Crystal & Symmetry & experiment & Functional & Remark & E$_{form}$ [eV atom⁻¹] \\
\hline
RhTaO$_4$ & I4$_1$md, No. 109 & - & DFT-LDA & - & -2.33 \\
ScHfN$_2$ & R$\bar{3}$m, No. 166 & - & LAK & doubtful: it includes the strain energy of another functional's geometry & -2.03 \\
Ba$_3$InO$_5$ & I4/mcm, No. 140 & - & HSE06 hybrid DFT & - & -2.02 \\
Ti$_4$AuAsN$_2$ & P$\bar{6}$m2, No. 187 & - & DFT-LDA & - & -1.47 \\
HgPb2Cl4 & C2/m & - & DFT-LDA & doubtful: it includes the strain energy of another functional's geometry & -0.98 \\
Mn$_6$Mo$_2$W & Fmmm, No. 69 & - & DFT (PBEsol) & - & 0.14 \\
Bi$_2$OTe$_2$ & Cmc2$_1$, No. 36 & - & r2SCAN meta-GGA & - & -0.49 \\
Nb2Mn3Si & R-3m & - & r2SCAN meta-GGA & - & -0.30 \\
CaYSe2 & P4/mmm & - & HSE06 hybrid DFT & doubtful: it includes the strain energy of another functional's geometry & -2.07 \\
HfSc3Co2 & Fmm2 & - & DFT (PBEsol) & - & -0.25 \\
FePdP & P4/nmm, No. 129 & - & RPA@PBEsol & doubtful: it includes the strain energy of another functional's geometry & -0.43 \\
Ag$_3$AuAl$_4$ & I4mm, No. 107 & - & optB88-vdW & doubtful: it includes the strain energy of another functional's geometry & -0.14 \\
AuIn$_2$ & I4/mcm, No. 140 & AuIn2 (Fm-3m): formation enthalpy = -18 kcal/mol (298.15 K) & HSE06 hybrid DFT & - & -0.18 \\
CsAcSeTe & R3m & - & DFT (PBEsol) & - & -1.62 \\
Ca$_2$Ir & Fm$\bar{3}$m, No. 225 & - & DFT (PBEsol) & - & -0.14 \\
GaAlPN & Pmm2, No. 25 & - & PET-MAD-S 1.6 (machine-learned potential) & - & -0.62 \\
Ni$_4$Sn$_5$Ge$_3$ & P$\bar{4}$3m, No. 215 & - & MACE-MPA-0 (machine-learned potential) & - & -0.14 \\
Pd$_5$CdSe & P4/mmm, No. 123 & - & rSCAN & doubtful: it includes the strain energy of another functional's geometry & -0.32 \\
CaBiAlO$_4$ & C2/m, No. 12 & - & r2SCAN meta-GGA & - & -2.45 \\
Ba$_2$CdBi$_2$ & Cmc2$_1$, No. 36 & - & DFT (PBEsol) & - & -0.79 \\
CaRuNiGa$_2$ & I$\bar{4}$m2, No. 119 & - & r2SCAN+rVV10 & - & -0.42 \\
AgCu$_2$Sn & P4mm, No. 99 & - & SCAN & doubtful: it includes the strain energy of another functional's geometry & 0.13 \\
TaSi & Pnma & - & DFT (PBEsol) & - & -0.47 \\
BeMgSn2As4 & I-4 & - & DFT (PBEsol) & - & -0.20 \\